{"formula": "wurtzite gallium(III) nitride", "case": "Mn–Be complex (Mn(Ga)–Be(i)), charge +1, spin 5/2, about Cs symmetry, nucleus: Ga with 4 N at 1.88 to 2.03 Å and 1 Be at 2.27 Å, 3.6 Å from the atom with the most spin, mean of 2 alike", "xc": "DD-PBE0 on HSE06 geometries", "remark": "the isotropic part lacks core polarization", "isotropic ⁶⁹Ga hyperfine coupling a [MHz]": 9.64, "axial ⁶⁹Ga hyperfine coupling b (A∥ = a + 2b) [MHz]": 0.60}
{"formula": "β-gallia", "sg": "C2/m, No. 12", "case": "Ge–Ti complex (GeGa–TiGa), charge +1, spin 1/2, on the Ga site with 4 O at a mean 1.84 Å and the Ga site with 6 O at a mean 2.00 Å, about C1 symmetry, nucleus: Ga with 6 O at 1.93 to 2.04 Å, 3.11 Å from the atom with the most spin", "xc": "DD-PBE0 on HSE06 geometries", "remark": "rough, as it's sensitive to the k-mesh; the isotropic part lacks core polarization", "isotropic ⁶⁹Ga hyperfine coupling a [MHz]": 75.2, "axial ⁶⁹Ga hyperfine coupling b (A∥ = a + 2b) [MHz]": 0.96}